DFT results

Compound, System, Method, Remark, Segregation energy E_seg referenced to the lowest-energy site in bulk NiAl (negative = favorable) [eV]
asymmetric 52.2° Σ75 (3 -4 0)/(2 -11 10) grain boundary of CsCl-type NiAl with interstitial carbon, "108 sites prescreened with a machine-learned potential, this one at rank 14 from the most stable, 0.81 solute atoms per square nanometre", r²SCAN, not checked against measurements; may depend on the cell's size, -1.62